Calculated properties

With r²SCAN+rVV10, we obtain for LaN2Sr2 (R-3m, no. 166) a volume of 24.8 Å³ per atom.
Calculations on Ge6Se20Y7 (P2/m, no. 10) with r²SCAN+rVV10 yield a volume of 27.5 Å³ per atom.
With r²SCAN+rVV10, we obtain for Al2Te2Se (Cc) a volume of 31.3 Å³ per atom.
Calculations on Ta4Ni2Pt3 (Cmmm) with DFT-r2SCAN yield a volume of 15.0 Å³ per atom.
Calculations on aluminum telluride (Al2Te3) (C2/m, no. 12) with r²SCAN+D4 yield a volume of 33.8 Å³ per atom.
Calculations on Al3Ba4FN2O17SiSr4Y4 (Cm, no. 8) with DFT-r2SCAN yield a volume of 14.1 Å³ per atom.
With DFT-r2SCAN, we obtain for CuTaF6 (R-3) a volume of 14.0 Å³ per atom.
With DFT-r2SCAN, we obtain for FeHfMo17NiS39Ti2 (P1, no. 1) a volume of 18.5 Å³ per atom.
With DFT-r2SCAN, we obtain for copper(I) sulfate (Cu2SO4) (Fddd, no. 70) a volume of 12.6 Å³ per atom.
With HSEsol, we obtain for Cd5GaMg12S12Se6 (Cm, no. 8) a volume of 24.1 Å³ per atom.
Calculations on Hf9N12Rb2 (P31m, no. 157) with DFT-r2SCAN yield a volume of 14.4 Å³ per atom.
With r²SCAN+rVV10, we obtain for As3In3MgTe (C2/m, no. 12) a volume of 29.3 Å³ per atom.
With DFT-r2SCAN, we obtain for CdO2Zn (P3m1, no. 156) a volume of 13.9 Å³ per atom.
With DFT-r2SCAN, we obtain for Co3GaTa2 (P6_3/mmc, no. 194) a volume of 13.6 Å³ per atom.
With DFT-r2SCAN, we obtain for YbB4 (P4/mbm) a volume of 10.1 Å³ per atom.
With DFT-r2SCAN, we obtain for I3LiNd2 (I4/mmm, no. 139) a volume of 34.0 Å³ per atom.
Calculations on BCuMg30Se32 (P-43m, no. 215) with HSEsol yield a volume of 25.3 Å³ per atom.
With r²SCAN+rVV10, we obtain for Ac3AsCsSbTe2 (P2/m, no. 10) a volume of 40.4 Å³ per atom.
Calculations on B4Mo2TaV (Pm, no. 6) with DFT-r2SCAN yield a volume of 10.2 Å³ per atom.
With DFT-r2SCAN, we obtain for Hf3LiMgN4 (R3m, no. 160) a volume of 11.1 Å³ per atom.
Calculations on Al10Gd12Mg3O48Si6 (R-3, no. 148) with DFT-r2SCAN yield a volume of 11.4 Å³ per atom.
Calculations on Hf2N7Sc6 (P-1, no. 2) with DFT-r2SCAN yield a volume of 12.2 Å³ per atom.
Calculations on Mg3Pt2Zn (Fd-3m, no. 227) (no spin) with DFT-r2SCAN yield a volume of 17.1 Å³ per atom.
Calculations on Ti8Sn15WO48 (Cmm2) with DFT-HSE06 yield a volume of 11.4 Å³ per atom.